The (001) surface of HfCo2Si2 (I4/mmm) (ending in Hf over Si and, on the other side, ending in Si over 2 Co) was studied in r²SCAN, where its average surface energy equals 2.39 J m-2 and its directionally averaged mean tensile surface stress f equals -0.9 N/m.
the tetragonal Fe2GdSi2(001) surface (I4/mmm, no. 139) (outermost layer Si, subsurface 2 Fe and, on the other side, outermost layer Gd, subsurface Si) was studied in r²SCAN, where its average surface energy equals 1.95 J m-2 and its directionally averaged mean tensile surface stress f equals 0.3 N/m.
Within r2SCAN+rVV10, the (20-1) surface of Si2SeS3 (Cm) (ending in S over Se and, on the other side, ending in S over S and 2 Si) is found to have an average surface energy of 0.11 J m-2 and a directionally averaged mean tensile surface stress f of -0.1 N/m.
Within r²SCAN, the cubic Ni2LuO4(311) surface (Fd-3m, no. 227) (outermost layer 3 O, subsurface O and, on the other side, outermost layer Ni, subsurface 3 O) is found to have an average surface energy of 1.17 J m-2 and a directionally averaged mean tensile surface stress f of 2.5 N/m.
Within r²SCAN, the monoclinic Pd5Te(20-1) surface (C2/m, no. 12) (outermost layer Pd2Te, subsurface Pd and, on the other side, outermost layer Pd, subsurface Pd and Pd) is found to have an average surface energy of 1.14 J m-2 and a directionally averaged mean tensile surface stress f of 2.1 N/m.
Within r²SCAN, the tetragonal Al2Ho3(100) surface (P4_2/mnm, no. 136) (outermost layer 2 Al, subsurface Ho and, on the other side, outermost layer 2 Ho, subsurface 2 Al) is found to have an average surface energy of 1.23 J m-2 and a directionally averaged mean tensile surface stress f of 0.7 N/m.
Within r²SCAN, the (01-12) face of rhombohedral MoB3 (molybdenum triboride) (R-3m, no. 166) (outermost layer 2 B, subsurface MoB2 and, on the other side, outermost layer MoB2, subsurface MoB2) is found to have an average surface energy of 2.96 J m-2 and a directionally averaged mean tensile surface stress f of 1.6 N/m.
the tetragonal Sn3Rh4Sr2Sb(101) surface (P-4m2, no. 115) (outermost layer RhSb, subsurface RhSn and, on the other side, outermost layer 2 Sr, subsurface RhSn) was studied in r²SCAN, where its average surface energy equals 1.08 J m-2 and its directionally averaged mean tensile surface stress f equals 0.8 N/m.
Within r²SCAN, the hexagonal Pt5La(10-11) surface (P6/mmm, no. 191) (outermost layer Pt, subsurface Pt and LaPt2 and, on the other side, outermost layer Pt, subsurface LaPt2) is found to have an average surface energy of 1.84 J m-2 and a directionally averaged mean tensile surface stress f of 1.9 N/m.
Within r2SCAN+rVV10, the monoclinic Bi4Sb3Te(001) surface (Pm, no. 6) (outermost layer SbTe, subsurface Bi and, on the other side, outermost layer Bi, subsurface Bi and 2 Sb) is found to have an average surface energy of 0.46 J m-2 and a directionally averaged mean tensile surface stress f of 0.8 N/m.
Within r²SCAN, the orthorhombic Nb8SrO14(110) surface (Pbam, no. 55) (outermost layer Sr2O2, subsurface Nb and, on the other side, outermost layer Nb, subsurface 2 O) is found to have an average surface energy of 1.37 J m-2 and a directionally averaged mean tensile surface stress f of -0.9 N/m.
Within r²SCAN, the (10-11) surface of ScMgPd2Ga2 (P-3m1) (ending in Pd over Ga and, on the other side, ending in Mg over Pd) is found to have an average surface energy of 1.37 J m-2 and a directionally averaged mean tensile surface stress f of 0.7 N/m.
the monoclinic Ga4Au2Ca3(100) surface (C2/m, no. 12) (outermost layer Ga, subsurface Ga and, on the other side, outermost layer Ca, subsurface Au) was studied in r²SCAN, where its average surface energy equals 0.90 J m-2 and its directionally averaged mean tensile surface stress f equals -0.3 N/m.
the Heusler TiCo2Si(100) surface (outermost layer 2 Co, subsurface TiSi and, on the other side, outermost layer TiSi, subsurface 2 Co) was studied in r²SCAN, where its average surface energy equals 2.84 J m-2 and its directionally averaged mean tensile surface stress f equals 4.3 N/m.
Within r2SCAN+rVV10, the tetragonal AuPd3Ba2Sb4(001) surface (P-4m2, no. 115) (outermost layer a half-occupied layer of Ba, subsurface Sb and, on the other side, outermost layer a half-occupied layer of Ba, subsurface Pd) is found to have an average surface energy of 1.10 J m-2 and a directionally averaged mean tensile surface stress f of -0.2 N/m.
Within r²SCAN, the (101) surface of Ag2InBS4 (I-4) (ending in Ag over S and, on the other side, ending in S over B, S and In) is found to have an average surface energy of 0.31 J m-2 and a directionally averaged mean tensile surface stress f of 0.2 N/m.
Within r²SCAN, the orthorhombic AgPtMg4La2(001) surface (Amm2, no. 38) (outermost layer La, subsurface 2 Mg and Pt and, on the other side, outermost layer La, subsurface 2 Mg and Ag) is found to have an average surface energy of 0.93 J m-2 and a directionally averaged mean tensile surface stress f of 1.0 N/m.
Within r²SCAN, the (111) surface of B2 MnNi (Pm-3m) (ending in Ni over Mn and, on the other side, ending in Mn over Ni) is found to have an average surface energy of 2.28 J m-2 and a directionally averaged mean tensile surface stress f of 2.4 N/m.
the monoclinic CoFeY2Ge2C(001) surface (Cm, no. 8) (outermost layer YGe, subsurface Co and, on the other side, outermost layer YGe, subsurface Fe) was studied in r²SCAN, where its average surface energy equals 1.12 J m-2 and its directionally averaged mean tensile surface stress f equals 1.3 N/m.
Within r²SCAN, the monoclinic ZrSc3O(100) surface (Cm, no. 8) (outermost layer a half-occupied layer of O, subsurface Zr and, on the other side, outermost layer a half-occupied layer of O, subsurface Sc3Zr, O and Sc) is found to have an average surface energy of 1.47 J m-2 and a directionally averaged mean tensile surface stress f of 0.2 N/m.
Within r²SCAN, the cubic IrMgLi2(110) surface (P-43m, no. 215) (outermost layer a half-occupied layer of Li, subsurface Li2Mg2Ir2 and, on the other side, outermost layer a half-occupied layer of Li, subsurface Li4Mg2Ir2) is found to have an average surface energy of 1.15 J m-2 and a directionally averaged mean tensile surface stress f of 0.6 N/m.
Within r²SCAN, the tetragonal Ga2CuZr(100) surface (P4/mmm, no. 123) (outermost layer CuGa, subsurface ZrGa and, on the other side, outermost layer ZrGa, subsurface CuGa) is found to have an average surface energy of 1.64 J m-2 and a directionally averaged mean tensile surface stress f of 1.6 N/m.
Within r²SCAN, the α-barium dichromate(010) surface (outermost layer 2 O, subsurface 4 O, 2 O and 2 Cr and, on the other side, outermost layer 2 O, subsurface 2 O and Cr2O2) is found to have an average surface energy of 0.32 J m-2, an energy of occupied surface states above the valence band maximum of 0.69 eV and a directionally averaged mean tensile surface stress f of 0.3 N/m.
Within r²SCAN, the (101) surface of Ta5GeB2 (I4/mcm) (ending in Ta over Ge and, on the other side, ending in B over Ta) is found to have an average surface energy of 3.28 J m-2 and a directionally averaged mean tensile surface stress f of 3.0 N/m.